Calculations on VNbO4 in Cmmm with PBE yield a volume of 11 Å^3/atom. With PBEsol, we obtain for Ge5Si3 in P3m1 (under uniaxial strain of -2.4% in the [0001] direction) a ⟨ε⊥⟩ of 0.454 %. With optB88-vdW, we obtain for W2MoPd3Si3 in I4mm (using the W2MoGe3Si3 cell parameters) a DOS within ~0.2 eV of EF of 0.901 states/eV per atom. Calculations on La5AlO9 in P3m1 with HSE06@PBE yield a calculated direct band gap of 4.024 eV. With WC, we obtain for PtNiGeSi in P21 (+3% biaxial strain in the (100) plane) a calculated Eg of 0.0 eV. Calculations on HfZrTiN3 in P3m1 (under biaxial strain of +0.75% in the (0001) plane) with SevenNet-0 (machine-learned potential) yield an elastic strain energy of 1.272 meV per atom and a mean in-plane stress σ∥ (positive = tensile) of 2.408 GPa. Calculations on AgSn in R-3m with r2SCAN (remark: doubtful: it includes the strain energy of another functional's geometry) yield an E_f of 0.1 eV atom⁻¹. Calculations on LiNiOS in R3m (at 16 GPa) with MACE-MPA-0 (machine-learned potential) yield a volume of 10 Å^3/atom. Calculations on Sc2GaN3 in P-3m1 (using the Sc2AlN3 cell parameters) with MS2 yield a calculated direct band gap of 2.275 eV. Calculations on W2VN3 in Immm with PBE (remark: not the ground state) yield a magnetic moment per atom of 0.3 μ_B/atom. With PBEsol, we obtain for SnGe2Si3N8 in Pm (+2.4% biaxial strain in the (001) plane) a unit cell dimension a of 8.082 Å, a b lattice parameter of 3.121 Å, a lattice parameter c of 7.915 Å, a ρ_calc of 4.455 g/cm³, a mean nearest-neighbour distance of 1.791 Å and a shortest center-to-vertex distance in the Si coordination polyhedron of 1.744 Å. With PBE+D3(BJ), we obtain for MoSeTe in R3m a volume of 22 Å^3/atom.